D03-type AlV3 by HSE06 hybrid DFT -> theoretical bandgap energy 0.00 eV [experiment: AlV3 (A15, Pm-3n): band gap = 0 eV (a metal, no gap)]